We ran HSE06 on the (110) facet of cubic CoIrHfSc (space group F-43m) (d$_{slab}$ = 6.7 Å) (remark: doubtful: it includes the strain energy of another functional's geometry) and found that its surface formation energy is 2.1 J/m².
We ran r2SCAN on the (100) facet of orthorhombic SnZr$_{3}$N (space group Cmcm) (d$_{slab}$ = 6.9 Å) and found that its surface formation energy is 1.9 J/m².
When the (10-10) facet of B8 aluminum phosphide (d$_{slab}$ = 12.4 Å) is calculated with LDA (remark: doubtful: it includes the strain energy of another functional's geometry), the surface formation energy is 1.3 J/m².
When the (110) surface of HgTl (space group Pm-3m) (13.3 Å film) is calculated with HSE03+SOC (remark: doubtful: it includes the strain energy of another functional's geometry), the surface formation energy is 0.2 J/m².
When the (100) facet of orthorhombic TlK$_{2}$PO$_{4}$ (space group Imm2) (d$_{slab}$ = 5.7 Å) is calculated with PBEsol, the surface formation energy is 0.3 J/m².
When the (11-20) facet of trigonal Zn$_{2}$BeMgTe$_{4}$ (space group P3m1) (d$_{slab}$ = 10.6 Å) is calculated with PBEsol, the surface formation energy is 0.3 J/m².
We ran HISS on the (10-11) facet of trigonal Pt$_{2}$HfO$_{6}$ (space group P-31m) (d$_{slab}$ = 12.5 Å) (remark: doubtful: it includes the strain energy of another functional's geometry) and found that its surface formation energy is 1.7 J/m².
We ran r2SCAN on the (110) facet of tetragonal Pd$_{5}$Fe$_{4}$ (space group I4/mmm) (d$_{slab}$ = 11.3 Å) and found that its surface formation energy is 2.0 J/m².
We ran HSE06 on the (001) facet of monoclinic Mo$_{2}$V (space group C2/m) (d$_{slab}$ = 8.7 Å) (remark: doubtful: it includes the strain energy of another functional's geometry) and found that its surface formation energy is 3.1 J/m².
When the (100) facet of orthorhombic Hg$_{2}$CdS$_{3}$ (space group Imm2) (d$_{slab}$ = 10.4 Å) is calculated with Stillinger-Weber (force field), the surface formation energy is 0.7 J/m².
We ran PET-OMAD-S (machine-learned potential) on the (100) facet of tetragonal Ag$_{2}$Au$_{2}$La (space group I4/mmm) (d$_{slab}$ = 6.0 Å) and found that its surface formation energy is 1.1 J/m².
We ran LDA on the (010) facet of monoclinic Ni$_{3}$Sb$_{2}$As$_{2}$ (space group P2$_{1}$/c) (d$_{slab}$ = 15.9 Å) (remark: doubtful: it includes the strain energy of another functional's geometry) and found that its surface formation energy is 1.0 J/m².
When the (101) facet of tetragonal Cr$_{2}$MoW$_{3}$ (space group P4/mmm) (d$_{slab}$ = 11.6 Å) is calculated with LDA (remark: doubtful: it includes the strain energy of another functional's geometry), the surface formation energy is 3.8 J/m².
When the (100) surface of SrMgPd2Ga (space group I-4m2) (8.4 Å film) is calculated with PET-OMat-S (machine-learned potential), the surface formation energy is 0.8 J/m².
When the (110) facet of tetragonal RuHfSc$_{4}$ (space group P4/mmm) (d$_{slab}$ = 6.8 Å) is calculated with MS-B86bl (remark: doubtful: it includes the strain energy of another functional's geometry), the surface formation energy is 1.4 J/m².
When the (110) facet of tetragonal InPd$_{2}$Zr (space group P4/mmm) (d$_{slab}$ = 4.8 Å) is calculated with LDA (VWN) (remark: doubtful: it includes the strain energy of another functional's geometry), the surface formation energy is 1.3 J/m².
When the (001) facet of tetragonal Pt$_{2}$Ta (space group I4/mmm) (d$_{slab}$ = 4.2 Å) is calculated with HSE06 (remark: doubtful: it includes the strain energy of another functional's geometry), the surface formation energy is 2.6 J/m².
When the (10-10) facet of rhombohedral SnAu$_{3}$Sc$_{4}$ (space group R-3m) (d$_{slab}$ = 4.2 Å) is calculated with r2SCAN, the surface formation energy is 1.3 J/m².
We ran r2SCAN on the (010) surface of SrGa2Al (space group Pnma) (10.4 Å film) and found that its surface formation energy is 1.0 J/m².
When the (010) surface of CdZn3S4 (space group Cm) (7.7 Å film) is calculated with r2SCAN, the surface formation energy is 0.4 J/m².
When the (010) facet of orthorhombic RuTi$_{2}$ (space group Cmcm) (d$_{slab}$ = 19.8 Å) is calculated with BEEF-vdW (remark: doubtful: it includes the strain energy of another functional's geometry), the surface formation energy is 2.4 J/m².
We ran HSE06 on the (100) facet of tetragonal PtLaMg (space group P4/nmm) (d$_{slab}$ = 6.3 Å) (remark: doubtful: it includes the strain energy of another functional's geometry) and found that its surface formation energy is 1.0 J/m².
We ran HSE06 on the (100) facet of tetragonal Cu$_{2}$ZrSi$_{2}$ (space group I4/mmm) (d$_{slab}$ = 7.4 Å) (remark: doubtful: it includes the strain energy of another functional's geometry) and found that its surface formation energy is 1.9 J/m².
When the (001) facet of tetragonal Al$_{2}$Ni$_{2}$Co (space group I4/mmm) (d$_{slab}$ = 14.4 Å) is calculated with HSE06 (remark: doubtful: it includes the strain energy of another functional's geometry), the surface formation energy is 2.3 J/m².
We ran r2SCAN on the (100) facet of orthorhombic AlBiO$_{3}$ (space group Pnma) (d$_{slab}$ = 8.1 Å) and found that its surface formation energy is 1.1 J/m².
When the (100) surface of K5H4F (space group Immm) (7.8 Å film) is calculated with r²SCAN+rVV10, the surface formation energy is 0.4 J/m².
When the (100) facet of tetragonal ScGeTe (space group P4/nmm) (d$_{slab}$ = 13.4 Å) is calculated with PET-OMat-S (machine-learned potential), the surface formation energy is 0.9 J/m².
When the (100) facet of tetragonal CuEuOSe (space group P4/nmm) (d$_{slab}$ = 7.8 Å) is calculated with HSE06 (remark: doubtful: it includes the strain energy of another functional's geometry), the surface formation energy is 0.8 J/m².
We ran r2SCAN on the (110) facet of orthorhombic Ca$_{3}$SrGe$_{2}$ (space group Pmc2$_{1}$) (d$_{slab}$ = 4.3 Å) and found that its surface formation energy is 0.8 J/m².
We ran PBEsol on the (110) facet of tetragonal PtRhMo (space group I4mm) (d$_{slab}$ = 7.7 Å) and found that its surface formation energy is 2.9 J/m².
We ran TM on the (110) facet of tetragonal Nb$_{3}$Ta$_{2}$Zr (space group P4/mmm) (d$_{slab}$ = 9.3 Å) (remark: doubtful: it includes the strain energy of another functional's geometry) and found that its surface formation energy is 2.4 J/m².
We ran optB88-vdW on the (010) facet of orthorhombic Hf$_{5}$C$_{4}$N (space group Immm) (d$_{slab}$ = 6.9 Å) (remark: doubtful: it includes the strain energy of another functional's geometry) and found that its surface formation energy is 2.0 J/m².